Formula	Symmetry	System	Theory	Remark	Energy of formation [eV]
VS₂N₃Br₂	P1̄	point defect v_N× (site 1 of 3), 32-atom cell, from the pure elements	rVV10	-	-0.44
KB₂SbO₆	R3̄	point defect Liᵢ×, 40-atom cell, from the pure elements	PBEsol	-	-0.28
W-Al compound WAl₅	P1̄	point defect V_W×, 36-atom cell, W-rich	r2SCAN+SOC	doubtful: it includes the strain energy of another functional's geometry	2.60
Ca-Pd-Au compound Ca₃Pd₈Au	Cm	point defect V_Pd× (site 1 of 4), 36-atom cell, from the pure elements	PBEsol	-	1.36